{"compound": "an isolated pair of neutral K and Re atoms", "system": "lowest electronic state found, the interaction energy over the bare nuclei's repulsion", "method": "scalar-relativistic r2SCAN", "remark": "not checked against measurements; lacks spin-orbit coupling, which matters here", "φ(r = 1.6 Å)": 0.000894, "φ(r = 1.8 Å)": 0.000457, "φ(r = 2 Å)": 0.000268, "φ(r = 2.2 Å)": 0.000136, "φ(r = 2.4 Å)": 4.79e-05, "φ(r = 2.6 Å)": -1.22e-05}
{"compound": "an isolated pair of neutral Be and Cu atoms", "system": "lowest electronic state found, the interaction energy over the bare nuclei's repulsion", "method": "scalar-relativistic r2SCAN", "remark": "not checked against measurements", "φ(r = 1.4 Å)": 0.00133, "φ(r = 1.5 Å)": 0.000188, "φ(r = 1.6 Å)": -0.000676, "φ(r = 1.8 Å)": -0.00176}
{"compound": "two-atom system of uncharged C and Se in free space", "system": "Φ = V/VC, with VC the bare-nucleus Coulomb repulsion, lowest electronic state found", "method": "scalar-relativistic r2SCAN", "remark": "not checked against measurements", "φ(r = 0.9 Å)": 0.0173, "φ(r = 1 Å)": 0.0108, "φ(r = 1.1 Å)": 0.00590, "φ(r = 1.2 Å)": 0.00238, "φ(r = 1.3 Å)": -4.88e-05, "φ(r = 1.4 Å)": -0.00167}
{"compound": "an isolated pair of neutral Ne and Fe atoms", "system": "lowest electronic state found, the interaction energy over the bare nuclei's repulsion", "method": "scalar-relativistic r2SCAN", "remark": "not checked against measurements", "φ(r = 0.15 Å)": 0.361, "φ(r = 0.2 Å)": 0.274, "φ(r = 0.25 Å)": 0.214, "φ(r = 0.3 Å)": 0.172, "φ(r = 0.35 Å)": 0.140, "φ(r = 0.4 Å)": 0.110}
{"compound": "two-atom system of uncharged Ti and Br in free space", "system": "Φ = V/VC, with VC the bare-nucleus Coulomb repulsion, lowest electronic state found", "method": "scalar-relativistic r2SCAN", "remark": "not checked against measurements", "φ(r = 0.25 Å)": 0.186, "φ(r = 0.3 Å)": 0.146, "φ(r = 0.35 Å)": 0.118, "φ(r = 0.4 Å)": 0.0943, "φ(r = 0.45 Å)": 0.0742, "φ(r = 0.5 Å)": 0.0594}
{"compound": "two-atom system of uncharged C and Rh in free space", "system": "Φ = V/VC, with VC the bare-nucleus Coulomb repulsion, lowest electronic state found", "method": "scalar-relativistic r2SCAN", "remark": "not checked against measurements", "φ(r = 0.45 Å)": 0.0869, "φ(r = 0.5 Å)": 0.0717, "φ(r = 0.6 Å)": 0.0489, "φ(r = 0.7 Å)": 0.0317, "φ(r = 0.8 Å)": 0.0195, "φ(r = 0.9 Å)": 0.0115}
{"compound": "two-atom system of uncharged Ge and Ag in free space", "system": "Φ = V/VC, with VC the bare-nucleus Coulomb repulsion, lowest electronic state found", "method": "scalar-relativistic r2SCAN", "remark": "not checked against measurements", "φ(r = 1.3 Å)": 0.00240, "φ(r = 1.4 Å)": 0.00159, "φ(r = 1.5 Å)": 0.00104, "φ(r = 1.6 Å)": 0.000644, "φ(r = 1.8 Å)": 0.000171, "φ(r = 2 Å)": -6.02e-05}
{"compound": "two-atom system of uncharged Kr and In in free space", "system": "Φ = V/VC, with VC the bare-nucleus Coulomb repulsion, lowest electronic state found", "method": "scalar-relativistic r2SCAN", "remark": "not checked against measurements", "φ(r = 1.3 Å)": 0.00326, "φ(r = 1.4 Å)": 0.00243, "φ(r = 1.5 Å)": 0.00182, "φ(r = 1.6 Å)": 0.00136, "φ(r = 1.8 Å)": 0.000760, "φ(r = 2 Å)": 0.000425}
{"compound": "two-atom system of uncharged Co and Xe in free space", "system": "Φ = V/VC, with VC the bare-nucleus Coulomb repulsion, lowest electronic state found", "method": "scalar-relativistic r2SCAN", "remark": "not checked against measurements; r2SCAN's free Co atom has a configuration that isn't the lowest in CCSD(T)", "φ(r = 1.6 Å)": 0.000893, "φ(r = 1.8 Å)": 0.000421, "φ(r = 2 Å)": 0.000200, "φ(r = 2.2 Å)": 8.67e-05, "φ(r = 2.4 Å)": 2.67e-05, "φ(r = 2.6 Å)": 1.78e-06}
{"compound": "an isolated pair of neutral Ni atoms", "system": "lowest electronic state found, the interaction energy over the bare nuclei's repulsion", "method": "scalar-relativistic r2SCAN", "remark": "not checked against measurements", "φ(r = 1.2 Å)": 0.00272, "φ(r = 1.3 Å)": 0.00168, "φ(r = 1.4 Å)": 0.000958, "φ(r = 1.5 Å)": 0.000472, "φ(r = 1.6 Å)": 0.000143, "φ(r = 1.8 Å)": -0.000227}
{"compound": "two-atom system of uncharged Mg and Si in free space", "system": "Φ = V/VC, with VC the bare-nucleus Coulomb repulsion, lowest electronic state found", "method": "scalar-relativistic r2SCAN", "remark": "not checked against measurements", "φ(r = 1.4 Å)": 0.00725, "φ(r = 1.5 Å)": 0.00564, "φ(r = 1.6 Å)": 0.00410, "φ(r = 1.8 Å)": 0.00167, "φ(r = 2 Å)": 8.77e-05, "φ(r = 2.2 Å)": -0.000821}
{"compound": "two-atom system of uncharged Ar and Fe in free space", "system": "Φ = V/VC, with VC the bare-nucleus Coulomb repulsion, lowest electronic state found", "method": "scalar-relativistic r2SCAN", "remark": "not checked against measurements", "φ(r = 0.5 Å)": 0.0674, "φ(r = 0.6 Å)": 0.0464, "φ(r = 0.7 Å)": 0.0300, "φ(r = 0.8 Å)": 0.0197, "φ(r = 0.9 Å)": 0.0138, "φ(r = 1 Å)": 0.0101}
{"compound": "an isolated pair of neutral Ti and Sn atoms", "system": "lowest electronic state found, the interaction energy over the bare nuclei's repulsion", "method": "scalar-relativistic r2SCAN", "remark": "not checked against measurements; r2SCAN's free Ti atom has a configuration that isn't the lowest in CCSD(T)", "φ(r = 1 Å)": 0.0100, "φ(r = 1.1 Å)": 0.00744, "φ(r = 1.2 Å)": 0.00542, "φ(r = 1.3 Å)": 0.00391, "φ(r = 1.4 Å)": 0.00278, "φ(r = 1.5 Å)": 0.00194}
{"compound": "two-atom system of uncharged Lu and Os in free space", "system": "Φ = V/VC, with VC the bare-nucleus Coulomb repulsion, lowest electronic state found", "method": "scalar-relativistic r2SCAN", "remark": "not checked against measurements", "φ(r = 1 Å)": 0.00333}
{"compound": "two-atom system of uncharged Be and La in free space", "system": "Φ = V/VC, with VC the bare-nucleus Coulomb repulsion, lowest electronic state found", "method": "scalar-relativistic r2SCAN", "remark": "not checked against measurements; r2SCAN's free La atom has a configuration that isn't the lowest in CCSD(T)", "φ(r = 1.3 Å)": 0.00603, "φ(r = 1.4 Å)": 0.00426, "φ(r = 1.5 Å)": 0.00304, "φ(r = 1.6 Å)": 0.00221, "φ(r = 1.8 Å)": 0.00105, "φ(r = 2 Å)": 0.000225}
{"compound": "two-atom system of uncharged Pd and Au in free space", "system": "Φ = V/VC, with VC the bare-nucleus Coulomb repulsion, lowest electronic state found", "method": "scalar-relativistic r2SCAN", "remark": "not checked against measurements", "φ(r = 1.5 Å)": 0.000848, "φ(r = 1.6 Å)": 0.000553, "φ(r = 1.8 Å)": 0.000191, "φ(r = 2 Å)": 1.34e-05, "φ(r = 2.2 Å)": -6.66e-05, "φ(r = 2.4 Å)": -9.61e-05}
{"compound": "two-atom system of uncharged Br and I in free space", "system": "Φ = V/VC, with VC the bare-nucleus Coulomb repulsion, lowest electronic state found", "method": "scalar-relativistic r2SCAN", "remark": "not checked against measurements", "φ(r = 0.3 Å)": 0.122, "φ(r = 0.35 Å)": 0.0971, "φ(r = 0.4 Å)": 0.0773, "φ(r = 0.45 Å)": 0.0614, "φ(r = 0.5 Å)": 0.0499, "φ(r = 0.6 Å)": 0.0345}
{"compound": "two-atom system of uncharged H and Pb in free space", "system": "Φ = V/VC, with VC the bare-nucleus Coulomb repulsion, lowest electronic state found", "method": "scalar-relativistic r2SCAN", "remark": "not checked against measurements", "φ(r = 0.3 Å)": 0.142, "φ(r = 0.35 Å)": 0.115, "φ(r = 0.4 Å)": 0.0932}
{"compound": "two-atom system of uncharged Ca and Lu in free space", "system": "Φ = V/VC, with VC the bare-nucleus Coulomb repulsion, lowest electronic state found", "method": "scalar-relativistic r2SCAN", "remark": "not checked against measurements", "φ(r = 0.3 Å)": 0.120, "φ(r = 0.35 Å)": 0.0928, "φ(r = 0.4 Å)": 0.0729, "φ(r = 0.45 Å)": 0.0571, "φ(r = 0.5 Å)": 0.0452, "φ(r = 0.6 Å)": 0.0295}
{"compound": "an isolated pair of neutral Mg and Sn atoms", "system": "lowest electronic state found, the interaction energy over the bare nuclei's repulsion", "method": "scalar-relativistic r2SCAN", "remark": "not checked against measurements", "φ(r = 0.5 Å)": 0.0662, "φ(r = 0.6 Å)": 0.0458, "φ(r = 0.7 Å)": 0.0331, "φ(r = 0.8 Å)": 0.0244, "φ(r = 0.9 Å)": 0.0172, "φ(r = 1 Å)": 0.0121}
{"compound": "two-atom system of uncharged Zn and Br in free space", "system": "Φ = V/VC, with VC the bare-nucleus Coulomb repulsion, lowest electronic state found", "method": "scalar-relativistic r2SCAN", "remark": "not checked against measurements", "φ(r = 2 Å)": -0.000195, "φ(r = 2.2 Å)": -0.000293}
{"compound": "an isolated pair of neutral F and Rb atoms", "system": "lowest electronic state found, the interaction energy over the bare nuclei's repulsion", "method": "scalar-relativistic r2SCAN", "remark": "not checked against measurements", "φ(r = 0.45 Å)": 0.0881, "φ(r = 0.5 Å)": 0.0730, "φ(r = 0.6 Å)": 0.0512, "φ(r = 0.7 Å)": 0.0351, "φ(r = 0.8 Å)": 0.0234, "φ(r = 0.9 Å)": 0.0155}
{"compound": "two-atom system of uncharged Mg and Sb in free space", "system": "Φ = V/VC, with VC the bare-nucleus Coulomb repulsion, lowest electronic state found", "method": "scalar-relativistic r2SCAN", "remark": "not checked against measurements; the basis may hold a barely bound electron too tightly", "φ(r = 0.4 Å)": 0.0999}
{"compound": "two-atom system of uncharged Ge and Nb in free space", "system": "Φ = V/VC, with VC the bare-nucleus Coulomb repulsion, lowest electronic state found", "method": "scalar-relativistic r2SCAN", "remark": "not checked against measurements", "φ(r = 2.2 Å)": -0.000266}
{"compound": "two-atom system of uncharged Tc and Sb in free space", "system": "Φ = V/VC, with VC the bare-nucleus Coulomb repulsion, lowest electronic state found", "method": "scalar-relativistic r2SCAN", "remark": "not checked against measurements", "φ(r = 0.35 Å)": 0.0946, "φ(r = 0.4 Å)": 0.0743, "φ(r = 0.45 Å)": 0.0601, "φ(r = 0.5 Å)": 0.0496, "φ(r = 0.6 Å)": 0.0341, "φ(r = 0.7 Å)": 0.0229}
{"compound": "two-atom system of uncharged Pd and La in free space", "system": "Φ = V/VC, with VC the bare-nucleus Coulomb repulsion, lowest electronic state found", "method": "scalar-relativistic r2SCAN", "remark": "not checked against measurements", "φ(r = 0.8 Å)": 0.0145, "φ(r = 0.9 Å)": 0.0102, "φ(r = 1 Å)": 0.00691}
{"compound": "two-atom system of uncharged V and Ir in free space", "system": "Φ = V/VC, with VC the bare-nucleus Coulomb repulsion, lowest electronic state found", "method": "scalar-relativistic r2SCAN", "remark": "not checked against measurements", "φ(r = 0.7 Å)": 0.0189, "φ(r = 0.8 Å)": 0.0122, "φ(r = 0.9 Å)": 0.00796}
{"compound": "two-atom system of uncharged Mn and Pb in free space", "system": "Φ = V/VC, with VC the bare-nucleus Coulomb repulsion, lowest electronic state found", "method": "scalar-relativistic r2SCAN", "remark": "not checked against measurements; lacks spin-orbit coupling, which matters here", "φ(r = 1 Å)": 0.00648, "φ(r = 1.1 Å)": 0.00470, "φ(r = 1.2 Å)": 0.00343, "φ(r = 1.3 Å)": 0.00247, "φ(r = 1.4 Å)": 0.00175, "φ(r = 1.5 Å)": 0.00123}
{"compound": "two-atom system of uncharged Cl and Cr in free space", "system": "Φ = V/VC, with VC the bare-nucleus Coulomb repulsion, lowest electronic state found", "method": "scalar-relativistic r2SCAN", "remark": "not checked against measurements", "φ(r = 0.5 Å)": 0.0717, "φ(r = 0.6 Å)": 0.0507, "φ(r = 0.7 Å)": 0.0356, "φ(r = 0.8 Å)": 0.0240, "φ(r = 0.9 Å)": 0.0163, "φ(r = 1 Å)": 0.0115}
{"compound": "an isolated pair of neutral Mg and Cr atoms", "system": "lowest electronic state found, the interaction energy over the bare nuclei's repulsion", "method": "scalar-relativistic r2SCAN", "remark": "not checked against measurements", "φ(r = 1 Å)": 0.0155, "φ(r = 1.1 Å)": 0.0112, "φ(r = 1.2 Å)": 0.00808, "φ(r = 1.3 Å)": 0.00600, "φ(r = 1.4 Å)": 0.00451, "φ(r = 1.5 Å)": 0.00346}
{"compound": "two-atom system of uncharged Cl and Hg in free space", "system": "Φ = V/VC, with VC the bare-nucleus Coulomb repulsion, lowest electronic state found", "method": "scalar-relativistic r2SCAN", "remark": "not checked against measurements", "φ(r = 1.3 Å)": 0.00272, "φ(r = 1.4 Å)": 0.00189, "φ(r = 1.5 Å)": 0.00128, "φ(r = 1.6 Å)": 0.000830, "φ(r = 1.8 Å)": 0.000272, "φ(r = 2 Å)": -1.26e-06}
{"compound": "two-atom system of uncharged Li and B in free space", "system": "Φ = V/VC, with VC the bare-nucleus Coulomb repulsion, lowest electronic state found", "method": "scalar-relativistic r2SCAN", "remark": "not checked against measurements", "φ(r = 1.2 Å)": 0.0189, "φ(r = 1.3 Å)": 0.0119, "φ(r = 1.4 Å)": 0.00583, "φ(r = 1.5 Å)": 0.000932, "φ(r = 1.6 Å)": -0.00288, "φ(r = 1.8 Å)": -0.00931}